Simulation summary

- monoclinic cerium niobate: DFT-r2SCAN heat of formation -3.4 eV per atom
- RbMnFeS₃ (C222₁): r2SCAN+rVV10 heat of formation -1.0 eV per atom